Computed values

Compound; Symmetry; Case; Method; Remark; Result; measured
tetragonal Sr₂SbBr; I4₁/amd; -; PBEsol; -; "Voigt–Reuss–Hill shear modulus 17.48 GPa; polycrystalline Young's modulus (Hill) 43.36 GPa; elastic stiffness constant C11 80.52 GPa; elastic stiffness constant C12 10.54 GPa; elastic stiffness constant C13 9.83 GPa; elastic stiffness constant C33 40.82 GPa"; -
Fe3Ir; Pmmn; (100) surface, 6.0 Å film; MS-PBEl; doubtful: it includes the strain energy of another functional's geometry; surface energy per unit area 2.67 J m⁻²; -
rhombohedral InCs₃F₄; R3m; -; LDA; -; V/N 23.7 A^3/atom; -
tetragonal NiPt₂Mg; I4/mmm; -; EAM (force field); doubtful: it relaxed to a cell whose proportions differ from the given one's by over 8%; V/N 14.9 A^3/atom; -
Sc4FeAl3; P4/mmm; -; PET-OMat-S (machine-learned potential); -; V/N 18.4 A^3/atom; -
orthorhombic Cu₂Y₂O₂SeS; Imma; -; r2SCAN+rVV10; doubtful: it includes the strain energy of another functional's geometry; energy of mixing ΔE_mix (reference states: YCuOSe and YCuOS, both in space group P4/nmm) 3.753 meV per atom; -
cubic AlRhIrMg; F4̄3m; (110) surface plane, t_film = 8.5 Å; PET-OMat-S (machine-learned potential); -; surface energy per unit area 1.82 J m⁻²; -
fergusonite LuNbO4; C2/c; Fe substituting for Nb, 1 in 4; PBEsol; doubtful; substitution energy 6.82 eV; -
IrRh2In3; -; (010) film, about 13 Å thick ({110} on the underlying cubic axes); HISS+SOC; -; density of states N(E) averaged over approximately E_F ± 0.2 eV 0.358 states/eV per atom; -
monoclinic OsBa₂HO₆; Cm; neutral O vacancy (site 4 of 5), 30-atom supercell; PBEsol; "not the ground state; doubtful: the cell isn't fully relaxed"; "calculated maximum bandgap in the neighbourhood of the Fermi energy 1.115 eV; calculated energy separation between the highest filled and lowest empty states 0.000 eV"; -
trigonal InSiTe₃; P3̄1m; Rh atom occupying a Si lattice site, on 1 of 6 sublattice sites; r2SCAN+rVV10; -; "unit-cell edge length a 7.058 angstrom; c 7.206 angstrom; average bond length at the dopant site (4 nearest neighbors) 2.458 angstrom; lattice volume change on a per-atom basis -0.970 %"; -
V3Rh2Pt; P4/mmm; -; optB88-vdW; -; density of states N(E) averaged over approximately E_F ± 0.2 eV 1.040 states/eV per atom; -
tetragonal ordered Zr₀.₆Ti₀.₄N; I4/mmm; neutral Ti-on-Zr antisite (site 2 of 2), 50-site supercell, all Δμ = 0 relative to the elemental phases; HSE06; doubtful: it includes the strain energy of another functional's geometry; E_form 0.21 eV; -
tetragonal WBaO₄; -; -; LDA; doubtful: it includes the strain energy of another functional's geometry; ΔH_f -2.95 eV per atom; formation enthalpy -1703 kJ/mol, or -2.942 eV/atom (298 K)
trigonal Mg₂BaP₂O₈; P3̄; (101̄1) surface plane, t_film = 12.0 Å; HISS; -; calculated minimum direct band gap 6.845 eV; -
tetragonal Zr₂HfCo₆Si₆; I4/mmm; Bi atom occupying a Si lattice site (site 1 of 3), x_Bi = 8.33%; r²SCAN; -; density of states N(E) averaged over approximately E_F ± 0.4 eV 0.534 states/eV per atom; -